Calculated properties

Q: What does HSE give for Pb at the Zr position in polar orthorhombic ZrO2 (remark: this charge state isn't settled)?
A: The shortest Pb–O separation, defect charge +2 is 2.06 Å, the displacement of Pb from the lattice site in charge state +2 is 0.14 Å, the shortest Pb–O separation, defect charge 0 is 2.09 Å, the displacement of Pb from the lattice site in charge state 0 is 0.05 Å, the shortest Pb–O separation, defect charge -2 is 2.26 Å and the displacement of Pb from the lattice site in charge state -2 is 0.12 Å.

Q: What does DD-RSH-CAM give for Pb at the Zn position in SnZn2O4 (space group P4_122) (4c site, 4-fold coordinated by oxygen, average site–O distance 1.99 Å)?
A: The shortest Pb–O separation, defect charge +2 is 2.02 Å, the displacement of Pb from the lattice site in charge state +2 is 0.02 Å, the shortest Pb–O separation, defect charge +1 is 2.14 Å, the displacement of Pb from the lattice site in charge state +1 is 0.04 Å, the shortest Pb–O separation, defect charge 0 is 2.24 Å and the displacement of Pb from the lattice site in charge state 0 is 0.04 Å.

Task: estimate the DD-RSH-CAM result for Pb on In's site in ZnInGaO4 (space group R3m).
Answer: shortest Pb–O separation, defect charge +1 2.16 Å, displacement of Pb from the lattice site in charge state +1 0.00 Å, shortest Pb–O separation, defect charge -1 2.41 Å and displacement of Pb from the lattice site in charge state -1 0.19 Å

Q: What does HSE give for Pb on Si's site in alpha-quartz SiO2 (space group P3221)?
A: The shortest Pb–O separation, defect charge +1 is 1.96 Å, the displacement of Pb from the lattice site in charge state +1 is 0.68 Å, the shortest Pb–O separation, defect charge 0 is 1.98 Å, the displacement of Pb from the lattice site in charge state 0 is 0.14 Å, the shortest Pb–O separation, defect charge -1 is 2.12 Å and the displacement of Pb from the lattice site in charge state -1 is 0.24 Å.

Q: What does r²SCAN give for Pb at the Ti position in rutile (TiO2)?
A: The shortest Pb–O separation, defect charge 0 is 2.10 Å, the displacement of Pb from the lattice site in charge state 0 is 0.00 Å, the shortest Pb–O separation, defect charge -2 is 2.22 Å and the displacement of Pb from the lattice site in charge state -2 is 0.01 Å.

Q: What does HSE give for Pb at the Hf position in t-HfO2 (remark: this charge state isn't settled)?
A: The shortest Pb–O separation, defect charge -3 is 2.41 Å and the displacement of Pb from the lattice site in charge state -3 is 0.05 Å.

Task: estimate the r²SCAN result for Pb on Ta's site in B-Ta2O5 (space group C2/c).
Answer: shortest Pb–O separation, defect charge +1 2.02 Å, displacement of Pb from the lattice site in charge state +1 0.31 Å, shortest Pb–O separation, defect charge 0 2.08 Å, displacement of Pb from the lattice site in charge state 0 0.08 Å, shortest Pb–O separation, defect charge -1 2.05 Å and displacement of Pb from the lattice site in charge state -1 0.02 Å

Task: estimate the DD-RSH-CAM result for Pb at the W position in WO3 (space group P2_1/c) (remark: this charge state isn't settled).
Answer: shortest Pb–O separation, defect charge -3 2.01 Å and displacement of Pb from the lattice site in charge state -3 0.12 Å